crystal	functional	minimum Cu-Cu distance [Å]
the Σ37 (610)[001] symmetric tilt grain boundary in fcc Cu	r2SCAN	2.31